Relaxed structures from a DFT study of interstitial H near the interface of amorphous Al2O3 on monolayer WSe2

They can include metastable forms and reference structures, such as a clean host or a free molecule. Learned potentials proposed many of the starting structures, and made any amorphous part.

A periodic cell (Al128H17O200Se64W32, charge +1), relaxed in HSE06+D3(BJ):
441
Lattice="13.1978 11.4296 0 -13.1978 11.4296 0 0 0 19.3007" pbc="T T T"
Se 2.314 3.684 1.627
Se -5.917 6.543 1.629
Se 0.653 6.549 1.645
Se 3.978 6.536 1.588
Se 7.286 6.545 1.611
Se -7.574 9.419 1.599
Se -4.272 9.426 1.629
Se -0.993 9.439 1.633
Se 2.313 9.424 1.595
Se 5.623 9.424 1.588
Se 8.93 9.426 1.619
Se -9.226 12.275 1.617
Se -5.918 12.287 1.628
Se 3.969 12.284 1.614
Se 7.279 12.289 1.629
Se -7.57 15.119 1.628
Se 2.313 15.127 1.629
Se 5.626 15.124 1.638
Se 0.654 17.987 1.643
Se 3.972 17.966 1.6
Se 2.313 20.847 1.604
Se -0.986 20.861 1.633
Se 0.679 0.835 1.66
Se -4.284 3.713 1.681
Se -0.997 3.725 1.699
Se -2.636 6.584 1.726
Se -2.628 12.293 1.66
Se 0.676 12.273 1.654
Se 10.57 12.289 1.665
Se -4.28 15.144 1.665
Se -0.996 15.169 1.698
Se -2.628 18.009 1.671
W -9.229 8.45 3.24
W 3.969 8.449 3.227
W 7.262 8.46 3.247
W -2.639 2.758 3.332
W 0.679 2.754 3.31
W -4.297 5.61 3.331
W -0.981 5.613 3.335
W 2.339 5.595 3.263
W 5.623 5.606 3.264
W -5.934 8.46 3.262
W -2.629 8.499 3.312
W 0.67 8.482 3.264
W -10.86 11.314 3.277
W -7.577 11.324 3.266
W -4.288 11.323 3.291
W -0.973 11.327 3.301
W 2.334 11.317 3.27
W 5.618 11.324 3.261
W 8.908 11.32 3.29
W 12.223 11.322 3.305
W -9.231 14.176 3.281
W -5.928 14.181 3.299
W -2.639 14.191 3.322
W 0.679 14.188 3.306
W 3.963 14.179 3.284
W 7.266 14.177 3.308
W -4.283 17.047 3.306
W 2.328 17.031 3.273
W 5.618 17.037 3.279
W -0.986 17.059 3.328
W -2.63 19.912 3.298
W 0.671 19.904 3.274
Se 0.695 0.839 4.933
Se 2.336 3.71 4.948
Se -5.955 6.579 4.947
Se 0.705 6.572 4.916
Se 3.978 6.561 4.904
Se 7.251 6.577 4.926
Se -10.851 9.397 4.907
Se -7.6 9.408 4.897
Se -4.312 9.414 4.929
Se -0.958 9.429 4.949
Se 2.347 9.398 4.897
Se 5.598 9.403 4.886
Se 8.886 9.403 4.917
Se -9.216 12.27 4.932
Se -5.941 12.27 4.94
Se 0.695 12.273 4.93
Se 3.977 12.268 4.929
Se 7.252 12.26 4.941
Se -7.586 15.14 4.935
Se 5.606 15.135 4.945
Se 0.694 18.001 4.929
Se 3.97 17.991 4.916
Se -0.969 20.85 4.946
Se -0.97 3.702 4.981
Se -2.635 6.589 4.971
Se -2.639 12.27 4.951
Se 10.556 12.261 4.954
Se -4.295 15.141 4.968
Se -0.974 15.14 4.972
Se 2.329 15.14 4.951
Se 8.9 15.129 4.984
Se -2.642 18.019 4.964
H 1.397 7.493 7.042
H 1.393 18.92 7.036
H -11.49 11.17 7.124
H 1.704 11.179 7.134
H -3.653 17.68 7.448
H -3.654 6.257 7.459
O -0.853 12.034 7.692
O 12.345 12.038 7.69
H -5.755 8.52 7.763
H 7.442 8.518 7.756
O -6.234 9.36 7.814
O 6.962 9.357 7.811
O -3.485 10.284 7.777
O 9.71 10.285 7.772
O 1.48 10.549 7.824
O -11.717 10.553 7.825
O 1.401 2.24 7.921
O 1.4 13.662 7.916
O -3.744 16.869 7.946
O -3.745 5.444 7.954
O 1.325 7.608 7.999
Al 10.63 11.842 8.049
O 1.322 19.048 7.991
O 4.22 7.5 8.111
Al -2.566 11.841 8.056
O 4.218 18.934 8.107
O -6.333 6.125 8.153
O 6.866 6.123 8.151
O -4.091 12.574 8.231
O 9.105 12.577 8.223
O -1.176 6.03 8.349
O -6.573 11.891 8.33
O 6.62 11.888 8.322
O -6.128 14.821 8.322
O 7.072 14.824 8.319
O -1.177 17.463 8.343
O -1.527 3.261 8.356
O -1.057 8.985 8.361
Al -5.161 10.893 8.385
Al 8.035 10.893 8.378
O -8.909 13.367 8.396
O 4.286 13.364 8.393
O -1.528 14.691 8.356
O -1.061 20.42 8.359
Al -0.226 2.188 8.458
O 4.391 4.731 8.528
Al -7.888 8.936 8.491
Al 5.312 8.932 8.493
Al -0.226 13.618 8.458
O 4.39 16.158 8.519
O -8.971 10.31 8.606
O 4.225 10.304 8.604
Al -0.191 10.578 8.6
Al -0.193 22.01 8.597
Al -0.331 7.404 8.74
Al -7.821 14.727 8.701
Al 5.376 14.725 8.695
Al -0.333 18.838 8.733
Al -2.277 4.757 8.836
Al -5.26 4.962 8.822
Al -2.276 16.189 8.832
Al -5.257 16.39 8.819
Al 5.362 6.304 8.897
Al 5.356 17.734 8.89
Al 2.732 7.325 9.043
Al -8.141 11.848 8.986
Al 5.053 11.845 8.982
Al 2.728 18.763 9.037
Al -2.624 9.46 9.065
Al 10.57 9.463 9.065
Al -10.582 13.447 9.07
Al 2.614 13.445 9.07
Al -4.941 13.77 9.11
Al 8.259 13.772 9.106
Al -10.748 10.291 9.361
Al 2.451 10.287 9.361
O -3.883 3.709 9.541
O -3.888 15.139 9.539
O 11.355 11.046 9.648
O -1.837 11.039 9.653
O -7.287 8.012 9.824
O 5.912 8.01 9.828
O 2.313 5.847 9.873
O -3.416 8.213 9.901
O 2.308 17.282 9.858
O -3.427 19.644 9.892
O 0.73 10.088 10.032
O -10.488 11.916 10.014
O 2.708 11.913 10.012
O 0.727 21.526 10.031
O -4.818 10.475 10.115
O 8.375 10.477 10.109
O -0.048 1.737 10.229
Al 3.605 4.607 10.186
O 2.882 8.674 10.201
O -0.046 13.167 10.227
Al 3.595 16.041 10.175
O 2.881 20.11 10.198
O 2.47 3.187 10.421
O 2.467 14.62 10.415
O 0.116 7.417 10.485
O -7.918 14.802 10.524
O 5.282 14.796 10.516
O 0.118 18.856 10.476
O 4.913 5.903 10.648
O -5.457 13.163 10.648
O 7.739 13.162 10.64
O 4.907 17.329 10.638
O -5.604 5.01 10.666
O -2.553 5.5 10.668
O 5.095 12.044 10.725
O -8.1 12.054 10.729
O -5.606 16.444 10.664
O -2.561 16.935 10.657
Al 1.01 5.966 11.128
Al -4.655 8.956 11.131
Al 8.533 8.955 11.122
Al -1.243 12.15 11.149
Al 11.949 12.15 11.143
Al 1.005 17.402 11.116
Al -3.969 4.433 11.239
Al -3.971 15.866 11.237
O 0.058 4.446 11.278
Al -2.503 7.248 11.295
O 0.053 15.883 11.254
Al -2.509 18.682 11.287
Al -0.017 9.203 11.377
Al -4.636 11.706 11.448
Al 8.56 11.707 11.442
Al -0.018 20.633 11.373
Al 0.907 2.784 11.482
Al 5.746 7.65 11.501
Al -7.449 7.657 11.496
Al -7.048 13.229 11.536
Al 6.145 13.225 11.525
Al 0.898 14.229 11.482
Al -7.182 16.164 11.576
Al 6.006 16.163 11.568
O -1.731 8.843 11.729
Al -9.677 12.031 11.656
Al 3.515 12.028 11.655
O -2.957 12.347 11.663
O 10.239 12.355 11.659
O -1.738 20.283 11.71
O -4.116 7.443 11.985
Al 2.996 8.669 11.986
O -6.29 8.914 12.016
O 6.902 8.913 12.016
O -4.121 18.877 11.979
Al 2.994 20.105 11.986
O -2.768 3.467 12.168
Al -1.483 4.71 12.176
O -0.565 10.826 12.242
O -2.765 14.899 12.155
Al -1.48 16.148 12.165
O -0.57 22.261 12.237
O 3.603 10.347 12.392
O -9.591 10.355 12.394
O 2.01 6.184 12.498
O 1.314 8.849 12.54
O -4.116 10.08 12.495
O 9.072 10.081 12.488
O -6.136 11.846 12.549
O 7.065 11.854 12.544
O -11.326 12.423 12.54
O 1.869 12.411 12.542
O 2.01 17.618 12.481
O 1.315 20.291 12.535
O -0.633 1.847 12.649
O -6.771 6.346 12.624
O 6.429 6.345 12.638
O -8.824 7.785 12.613
O 4.372 7.78 12.625
O -0.644 13.27 12.639
O -6.607 14.701 12.632
O 6.588 14.695 12.621
O -1.534 6.457 12.67
O -1.533 17.897 12.651
O -8.896 13.307 12.797
O 4.297 13.301 12.787
O 1.806 3.437 13.048
O 4.51 4.752 13.015
O 1.788 14.869 13.041
O 4.511 16.179 13.004
O -4.471 5.096 13.124
Al -5.116 6.733 13.148
Al -2.355 10.001 13.071
Al 10.833 9.998 13.064
O -4.467 16.525 13.113
Al 10.589 13.344 13.225
Al -2.607 13.352 13.213
Al -5.107 18.163 13.151
Al 0.323 0.49 13.455
Al 0.316 11.934 13.463
Al 7.383 9.648 13.589
Al -5.823 9.652 13.593
Al 2.654 5.082 13.694
Al 2.631 16.519 13.693
O -0.989 4.278 13.84
Al 4.994 6.457 13.797
O -4.471 13.624 13.768
O 8.73 13.63 13.788
Al 7.915 15.176 13.839
O -0.981 15.711 13.817
Al 4.985 17.881 13.778
Al -10.449 13.376 13.878
Al 2.732 13.377 13.873
Al -8.002 14.63 13.9
Al 5.184 14.623 13.888
Al -5.261 15.182 13.861
O 10.801 11.511 14.035
Al -9.244 10.381 14.121
Al 3.956 10.38 14.116
O -2.369 11.502 14.051
Al -5.69 12.425 14.129
Al 7.506 12.424 14.127
Al 0.48 3.52 14.306
Al -1.39 7.059 14.29
O -5.303 8.028 14.335
O 7.894 8.027 14.338
Al 1.197 8.976 14.267
Al 0.48 14.967 14.345
Al -1.385 18.498 14.277
Al 1.192 20.394 14.271
O -2.195 8.683 14.382
O -2.211 20.121 14.366
O -7.613 9.969 14.603
O 5.583 9.966 14.598
O 0.503 10.542 14.697
O 0.505 21.97 14.686
O 0.931 1.86 14.848
O 3.571 6.16 14.832
O -10.309 9.104 14.824
O 2.885 9.102 14.833
O -5.265 10.87 14.781
O 7.927 10.87 14.782
O 0.947 13.288 14.841
O -6.64 15.735 14.838
O 6.548 15.722 14.829
O 3.561 17.609 14.809
O 3.66 3.204 14.946
O -9.865 11.888 14.853
O 3.337 11.881 14.852
O -7.053 13.237 14.915
O 6.139 13.231 14.906
O 3.66 14.62 14.926
O 0.223 19.071 14.923
O -2.187 2.309 14.99
O 1.385 4.898 14.999
O 0.24 7.631 14.952
O -2.215 13.753 14.965
O 1.414 16.315 15.015
Al -1.964 4.052 15.34
Al -1.98 15.493 15.309
O -7.357 6.944 15.416
O 5.836 6.977 15.438
O -2.024 5.953 15.526
O -2.084 17.38 15.467
Al -2.538 12.088 15.723
Al 10.632 12.062 15.718
O -3.765 15.612 15.925
O -3.718 4.185 15.955
Al -5.639 7.636 16.062
Al 7.577 7.646 16.073
Al -2.635 8.947 16.11
Al -2.619 20.369 16.106
O -0.394 15.041 16.23
O -0.364 3.6 16.283
Al 4.414 6.427 16.334
Al 4.401 17.859 16.312
Al -7.416 10.157 16.376
Al 5.789 10.165 16.365
O -4.216 12.631 16.403
O 8.978 12.631 16.411
O -3.778 7.699 16.515
O -3.257 10.479 16.531
O 9.932 10.468 16.52
Al 0.236 10.631 16.515
Al -4.945 10.918 16.526
Al 8.247 10.914 16.531
O 12.237 11.9 16.514
O -0.926 11.977 16.53
Al -6.534 16.124 16.535
Al 6.623 16.13 16.522
O -3.776 19.137 16.51
Al 0.204 21.973 16.507
Al 0.23 1.797 16.617
Al -10.15 8.967 16.637
Al 3.049 8.967 16.64
Al -9.976 11.959 16.619
Al 3.24 11.955 16.618
Al 3.689 3.502 16.705
Al 0.955 4.74 16.653
Al -3.54 5.928 16.661
Al 0.19 7.897 16.709
Al -7.091 13.196 16.686
Al 6.101 13.205 16.677
Al 0.316 13.318 16.653
Al 3.625 14.906 16.68
Al 0.897 16.236 16.684
Al -3.528 17.367 16.659
Al 0.208 19.225 16.744
O -5.432 5.98 16.823
O -6.01 9.216 16.8
O 7.19 9.226 16.806
O -5.416 17.419 16.848
O -1.049 9.083 16.897
O -9.117 10.397 16.939
O 4.09 10.383 16.943
O -1.027 20.484 16.868
O 4.905 4.806 16.98
O 1.358 9.195 16.999
Al -4.201 14.251 17.007
Al 8.991 14.254 17.017
O 4.847 16.221 16.96
O 1.36 20.595 16.978
O -6.584 11.583 17.069
O 6.609 11.592 17.064
O -11.685 11.943 17.051
O 1.536 11.94 17.059
O -8.846 13.306 17.142
O 4.349 13.306 17.136
O -6.018 14.532 17.237
O 7.174 14.544 17.226
O 3.678 7.569 17.334
O 2.021 15.02 17.307
O 3.764 19.04 17.327
O 2.155 3.784 17.414
O 0.419 17.694 17.445
O 0.53 6.315 17.484
O -2.954 2.841 18.239
O -2.777 5.457 18.158
O -2.95 14.294 18.224
O -2.719 16.916 18.152
H -1.82 17.242 18.233
O -0.428 2.105 18.38
H -1.418 2.334 18.352
H -2.795 3.793 18.435
O -0.383 13.607 18.396
H -1.375 13.798 18.353
H -2.774 15.25 18.392
H 0.619 6.317 18.455
H -2.796 6.066 18.896
H 0.011 14.29 18.949
H -0.007 2.75 18.957

A periodic cell (Al128H17O200Se64W32, net moment 1 μB), relaxed in HSE06+D3(BJ):
441
Lattice="13.1978 11.4296 0 -13.1978 11.4296 0 0 0 19.3007" pbc="T T T"
H 1.796 7.159 0.439
Se 0.794 6.598 1.461
Se 2.348 3.669 1.603
Se -5.876 6.528 1.616
Se 4.041 6.528 1.574
Se 7.331 6.535 1.606
Se -10.853 9.408 1.593
Se -7.54 9.407 1.583
Se -4.233 9.406 1.61
Se -0.963 9.425 1.604
Se 2.367 9.435 1.578
Se 5.668 9.417 1.579
Se 8.969 9.415 1.617
Se -9.193 12.265 1.601
Se -5.882 12.276 1.61
Se -2.591 12.282 1.643
Se 0.718 12.267 1.64
Se 4.013 12.278 1.61
Se 7.318 12.281 1.627
Se -7.529 15.111 1.613
Se 2.353 15.117 1.624
Se 5.665 15.113 1.633
Se 0.692 17.977 1.639
Se 4.008 17.955 1.592
Se -0.951 20.853 1.631
Se 0.707 0.831 1.651
Se -4.243 3.704 1.685
Se -0.965 3.743 1.717
Se -2.579 6.547 1.694
Se 10.606 12.284 1.662
Se -4.241 15.136 1.658
Se -0.955 15.159 1.691
Se -2.588 17.998 1.668
W 2.372 5.597 3.217
W -9.194 8.442 3.228
W -5.901 8.448 3.245
W 4.012 8.443 3.213
W 7.3 8.449 3.244
W 0.718 8.461 3.214
W -7.541 11.314 3.248
W -2.603 2.74 3.338
W 0.718 2.752 3.298
W -4.255 5.61 3.324
W 5.668 5.593 3.257
W -2.587 8.469 3.287
W -10.827 11.305 3.264
W -4.251 11.31 3.271
W -0.934 11.313 3.28
W 2.374 11.314 3.263
W 5.657 11.312 3.257
W 8.946 11.309 3.288
W 12.257 11.313 3.301
W -9.194 14.171 3.262
W -5.892 14.168 3.286
W -2.601 14.178 3.312
W 0.717 14.176 3.299
W 4.002 14.171 3.281
W 7.301 14.168 3.307
W -4.243 17.036 3.302
W -0.948 17.047 3.325
W 2.366 17.021 3.268
W 5.655 17.027 3.27
W -2.592 19.9 3.296
W 0.708 19.895 3.269
W -1.001 5.585 3.409
Se 0.735 0.834 4.923
Se 2.374 3.716 4.92
Se 4.003 6.547 4.88
Se -5.922 6.573 4.935
Se 0.741 6.566 4.88
Se 7.289 6.564 4.923
Se -10.813 9.392 4.897
Se -7.562 9.4 4.88
Se -4.269 9.4 4.903
Se -0.914 9.406 4.912
Se 2.374 9.379 4.873
Se 5.632 9.391 4.881
Se 8.923 9.391 4.914
Se -2.602 12.25 4.933
Se 7.289 12.25 4.939
Se -9.18 12.264 4.913
Se -5.903 12.254 4.923
Se 0.727 12.257 4.919
Se 4.015 12.257 4.925
Se -7.551 15.126 4.923
Se 2.365 15.13 4.946
Se 5.642 15.129 4.941
Se 0.733 17.992 4.925
Se 4.008 17.985 4.907
Se -0.93 20.841 4.943
Se -4.264 3.695 4.98
Se -0.936 3.662 5.008
Se -2.634 6.597 5
Se 10.589 12.244 4.956
Se -4.258 15.124 4.959
Se -0.938 15.125 4.964
Se -2.602 18.006 4.962
H 1.386 7.445 7.032
H 1.388 18.896 7.043
H -11.491 11.148 7.115
H 1.71 11.136 7.105
H -3.661 6.247 7.447
H -3.659 17.681 7.448
O -0.855 12.04 7.692
O 12.346 12.042 7.695
H -5.759 8.524 7.754
H 7.44 8.524 7.757
O -6.239 9.363 7.811
O 6.96 9.363 7.811
O -3.491 10.289 7.775
O 9.708 10.29 7.776
O -11.72 10.547 7.829
O 1.478 10.542 7.823
O 1.396 2.254 7.926
O 1.396 13.679 7.922
O -3.75 16.872 7.949
O -3.752 5.441 7.954
O 1.318 7.598 7.985
O 1.319 19.04 7.997
O 4.215 7.505 8.11
Al -2.57 11.844 8.056
Al 10.629 11.848 8.052
O 4.213 18.936 8.115
O -6.339 6.124 8.154
O 6.861 6.126 8.152
O -4.094 12.58 8.228
O 9.103 12.58 8.23
O -1.183 6.033 8.348
O -6.581 11.893 8.324
O 6.617 11.893 8.326
O -6.132 14.825 8.324
O 7.064 14.824 8.325
O -1.182 17.466 8.349
O -1.537 3.261 8.368
O -1.063 8.988 8.358
Al -5.167 10.897 8.381
Al 8.033 10.899 8.382
O -8.916 13.371 8.398
O 4.282 13.37 8.397
O -1.534 14.694 8.36
O -1.063 20.421 8.365
Al -0.229 2.194 8.466
O 4.387 4.734 8.529
Al -7.89 8.937 8.494
Al 5.308 8.936 8.492
Al -0.23 13.623 8.462
O 4.384 16.163 8.529
O -8.974 10.311 8.609
O 4.223 10.31 8.605
Al -0.195 10.581 8.596
Al -0.196 22.013 8.602
Al -0.335 7.406 8.736
Al -7.826 14.73 8.703
Al 5.37 14.73 8.703
Al -0.336 18.84 8.741
Al -2.284 4.761 8.841
Al -5.265 4.963 8.825
Al -2.282 16.192 8.838
Al -5.263 16.394 8.823
Al 5.355 6.308 8.895
Al 5.354 17.737 8.896
Al 2.723 7.329 9.037
Al -8.148 11.851 8.986
Al 5.05 11.851 8.985
Al 2.724 18.762 9.046
Al -2.629 9.463 9.063
Al 10.568 9.468 9.068
Al -10.589 13.453 9.076
Al 2.608 13.452 9.073
Al -4.944 13.774 9.111
Al 8.252 13.773 9.113
Al -10.751 10.292 9.366
Al 2.447 10.29 9.361
O -3.894 3.711 9.547
O -3.892 15.142 9.544
O -1.844 11.043 9.649
O 11.354 11.048 9.651
O -7.287 8.014 9.826
O 5.909 8.015 9.825
O 2.309 5.851 9.869
O -3.43 8.218 9.895
O 2.307 17.281 9.871
O -3.429 19.648 9.896
O 0.724 10.095 10.029
O -10.493 11.919 10.013
O 2.704 11.917 10.009
O 0.725 21.527 10.035
O -4.83 10.481 10.111
O 8.371 10.481 10.112
O -0.049 1.74 10.233
Al 3.599 4.613 10.19
O 2.876 8.678 10.198
O -0.051 13.169 10.229
Al 3.597 16.042 10.189
O 2.878 20.111 10.205
O 2.469 3.192 10.428
O 2.467 14.62 10.425
O 0.117 7.424 10.478
O -7.921 14.806 10.525
O 5.274 14.806 10.524
O 0.116 18.855 10.483
O 4.909 5.907 10.646
O -5.466 13.166 10.645
O 7.73 13.165 10.647
O 4.907 17.337 10.646
O -5.612 5.017 10.668
O -2.565 5.506 10.662
O -8.107 12.056 10.729
O 5.09 12.054 10.727
O -5.61 16.447 10.666
O -2.564 16.937 10.661
Al 1.005 5.972 11.125
Al -4.668 8.96 11.126
Al 8.532 8.96 11.127
Al -1.251 12.153 11.148
Al 1.003 17.402 11.128
Al -3.976 4.439 11.245
Al 11.946 12.155 11.15
Al -3.975 15.87 11.243
O 0.053 4.452 11.267
Al -2.513 7.252 11.292
O 0.052 15.882 11.264
Al -2.51 18.683 11.293
Al -0.022 9.208 11.376
Al -4.645 11.71 11.446
Al 8.553 11.711 11.448
Al -0.022 20.64 11.381
Al 0.9 2.791 11.499
Al -7.456 7.657 11.499
Al 5.743 7.656 11.498
Al -7.057 13.233 11.537
Al 6.138 13.232 11.538
Al 0.898 14.221 11.496
Al -7.188 16.169 11.579
Al 6.007 16.168 11.579
O -1.74 8.85 11.715
Al -9.686 12.039 11.657
Al 3.51 12.037 11.654
O -2.966 12.355 11.655
O 10.231 12.356 11.659
O -1.741 20.283 11.716
O -4.126 7.45 11.981
Al 2.988 8.674 11.988
O -6.301 8.919 12.016
O 6.899 8.918 12.015
O -4.124 18.88 11.982
Al 2.987 20.107 11.995
O -2.771 3.474 12.165
Al -1.481 4.715 12.176
O -0.573 10.83 12.238
O -2.77 14.903 12.162
Al -1.482 16.146 12.174
O -0.574 22.262 12.242
O -9.602 10.36 12.395
O 3.596 10.357 12.39
O 2.009 6.195 12.49
O 1.309 8.863 12.537
O -4.127 10.086 12.488
O 9.07 10.086 12.49
O -6.143 11.854 12.548
O 7.054 11.853 12.549
O -11.339 12.437 12.534
O 1.86 12.434 12.531
O 2.008 17.625 12.492
O 1.308 20.294 12.543
O -0.655 1.842 12.643
O -6.773 6.352 12.631
O 6.427 6.352 12.632
O -8.828 7.79 12.621
O 4.371 7.789 12.619
O -0.654 13.27 12.639
O -6.609 14.704 12.633
O 6.587 14.703 12.632
O -1.54 6.465 12.658
O -1.537 17.896 12.658
O -8.903 13.312 12.792
O 4.295 13.31 12.789
O 4.51 4.758 13.012
O 4.509 16.187 13.012
O 1.787 3.451 13.058
O -4.476 5.099 13.117
Al -2.368 10.001 13.067
Al 10.83 10.003 13.07
O 1.787 14.879 13.055
O -4.475 16.529 13.115
Al -5.115 6.738 13.152
Al -2.612 13.349 13.216
Al 10.586 13.35 13.22
Al -5.113 18.168 13.152
Al 0.311 0.506 13.465
Al 0.311 11.934 13.462
Al -5.832 9.652 13.594
Al 7.368 9.653 13.593
Al 2.631 5.099 13.707
Al 2.631 16.528 13.707
O -0.983 4.28 13.829
Al 4.989 6.458 13.789
O -4.475 13.627 13.771
O 8.722 13.628 13.774
O -0.982 15.708 13.826
Al 4.988 17.887 13.789
Al -10.466 13.391 13.877
Al 2.731 13.389 13.874
Al -8.01 14.634 13.898
Al 5.186 14.633 13.898
Al -5.266 15.185 13.866
Al 7.928 15.184 13.864
O -2.391 11.508 14.04
O 10.805 11.51 14.044
Al -9.253 10.388 14.121
Al 3.945 10.386 14.117
Al -5.696 12.428 14.13
Al 7.501 12.428 14.131
Al -1.394 7.07 14.282
O -5.312 8.032 14.337
O 7.886 8.032 14.338
Al 1.182 8.975 14.271
Al -1.392 18.501 14.283
Al 1.181 20.406 14.278
Al 0.482 3.55 14.365
O -2.222 8.69 14.368
Al 0.482 14.978 14.363
O -2.22 20.121 14.37
O -7.623 9.97 14.602
O 5.575 9.969 14.598
O 0.497 10.55 14.687
O 0.496 21.982 14.691
O 0.934 1.863 14.844
O 3.567 6.186 14.821
O -10.318 9.109 14.825
O 2.88 9.107 14.821
O -5.275 10.872 14.779
O 7.922 10.872 14.781
O -9.873 11.895 14.849
O 3.326 11.891 14.845
O 0.936 13.29 14.839
O -6.648 15.734 14.838
O 6.548 15.732 14.838
O 3.565 17.616 14.821
O 3.659 3.204 14.937
O 0.213 7.65 14.922
O -7.061 13.238 14.911
O 6.135 13.236 14.911
O 3.658 14.631 14.934
O 0.213 19.081 14.928
O -2.214 2.32 14.978
O 1.408 4.904 15.026
O -2.216 13.749 14.974
O 1.409 16.33 15.026
Al -1.982 4.062 15.322
Al -1.983 15.491 15.316
O -7.352 6.949 15.428
O 5.845 6.953 15.43
O -2.085 5.95 15.477
O -2.09 17.378 15.469
Al -2.558 12.078 15.719
Al 10.639 12.079 15.723
O -3.768 4.183 15.925
O -3.773 15.611 15.918
Al -5.632 7.642 16.072
Al 7.567 7.644 16.073
Al -2.629 8.947 16.108
Al -2.627 20.378 16.11
O -0.381 3.61 16.243
O -0.384 15.036 16.237
Al 4.406 6.436 16.326
Al 4.406 17.866 16.325
Al -7.426 10.162 16.374
Al 5.774 10.162 16.371
O -4.231 12.631 16.4
O 8.967 12.633 16.404
O -3.784 7.708 16.509
O -3.27 10.477 16.525
O 9.928 10.477 16.527
Al 0.204 10.577 16.509
Al -4.958 10.916 16.526
Al 8.24 10.917 16.528
O -0.95 11.944 16.519
O 12.246 11.944 16.525
Al -6.563 16.134 16.534
Al 6.631 16.134 16.534
O -3.783 19.138 16.509
Al 0.202 22.006 16.514
Al 0.266 1.847 16.636
Al -10.159 8.973 16.638
Al 3.038 8.971 16.633
Al -9.982 11.965 16.617
Al 3.217 11.962 16.613
Al 0.272 13.277 16.632
Al 3.636 3.498 16.694
Al 0.903 4.824 16.7
Al -3.54 5.936 16.661
Al 0.194 7.815 16.738
Al -7.109 13.203 16.682
Al 6.088 13.204 16.681
Al 3.632 14.924 16.692
Al 0.899 16.25 16.7
Al -3.538 17.366 16.657
Al 0.195 19.243 16.748
O -6.018 9.225 16.802
O 7.18 9.225 16.803
O -5.427 5.985 16.852
O -1.036 9.074 16.867
O -9.124 10.402 16.937
O 4.074 10.398 16.933
O -5.424 17.416 16.853
O -1.036 20.505 16.871
O 4.865 4.804 16.973
O 1.351 9.177 16.976
Al -4.218 14.254 16.999
Al 8.978 14.255 17.004
O 4.861 16.232 16.971
O 1.352 20.607 16.979
O -6.597 11.59 17.065
O 6.6 11.59 17.064
O -11.686 11.944 17.057
O 1.513 11.939 17.053
O -8.86 13.313 17.138
O 4.336 13.31 17.136
O -6.034 14.539 17.233
O 7.162 14.54 17.233
O 3.746 7.613 17.332
O 3.758 19.049 17.331
O 2.065 3.684 17.357
O 0.405 6.288 17.45
O 2.056 15.098 17.35
O 0.389 17.708 17.446
O -2.723 16.914 18.147
O -2.97 2.863 18.224
O -2.738 5.486 18.158
O -2.964 14.294 18.213
H -1.822 17.238 18.217
H -1.846 5.823 18.255
H -1.396 13.787 18.344
O -0.411 2.157 18.39
H -1.401 2.359 18.353
H -2.795 3.818 18.398
O -0.407 13.583 18.384
H -2.786 15.25 18.383
H -0.008 2.84 18.936
H -0.002 14.269 18.925
